{"formula": "Ti3O5F", "sg": "P-1, #2", "xc": "r²SCAN+U", "K/μ": 2.02, "longitudinal acoustic velocity [km s⁻¹]": 8.51, "shear-wave speed cs [km s⁻¹]": 4.65, "Debye velocity [km s⁻¹]": 5.18, "T_Debye [K]": 697, "lower limit of lattice thermal conductivity [W/mK]": 2.0}
{"formula": "calcium indium sulfide", "sg": "Imma, #74", "xc": "r²SCAN with spin–orbit coupling", "spin splitting ΔEVB [meV]": 0.00, "valence-band spin-splitting strength αv [eV Å]": 0.00, "conduction-band spin splitting [meV]": 0.00, "spin-splitting parameter α of the conduction band [eV Å]": 0.00}
{"formula": "La6As2SeS3", "sg": "C2/m", "xc": "r²SCAN+rVV10", "reflectivity at 450 nm [%]": 25, "reflectivity at 550 nm [%]": 18, "reflectivity at 633 nm [%]": 8, "reflectivity at 650 nm [%]": 7}
{"formula": "ZnFr2F6", "sg": "Fm-3m, #225", "xc": "r2SCAN", "mean Bader charge on francium atoms [e]": 0.96, "mean Bader charge on zinc atoms [e]": 1.81, "mean Bader charge on fluorine atoms [e]": -0.62}